First-principles data

r2SCAN meta-GGA predicts that Nb3PaK4O12 (space group Im-3m) has an average K Bader charge of 0.84 e, an average Pa Bader charge of 2.98 e, an average Nb Bader charge of 2.88 e and an average O Bader charge of -1.25 e.
HSE06 hybrid DFT gives PuBaNaCl6 (space group P-31c) a theoretical minimum direct band gap of 3.72 eV.